[ωB97M-V/C-PCM//B3LYP-D4] H3PO4-mediated Sn–O bond scission in the SnO2 model cluster Sn(OH)3-OSn(OH)3 in water, explicit solvation by 3 further H2O, 1 mol dm⁻³ etchant, mechanism in which the metal first coordinates the new ligand (remark: this method missed its lab check; rough, as its top isn't a saddle; the metal has fewer neighbors than in many solids, so may react far more easily than its film; the metal may hold too few waters; ωB97M-V's barriers on metals are below measured ones; forms with a further bridge, which can be much lower, were left out): Gibbs energy barrier at 25 °C (largest rise from the reactants or any minimum reached first) = 62.5 kJ/mol, log10 of the Eyring rate per bond in s⁻¹ (25 °C, 1 mol/L of etchant) = 1.8